First-principles data

Cu2HgPbTe4 (I-42m) by r2SCAN meta-GGA => density of states within about 0.2 eV of the Fermi level 0.235 states/eV per atom
ZrTe2 (Pa-3, cubic) by PBE+D3(BJ) => energy relative to the Cmce structure 269.5 meV/atom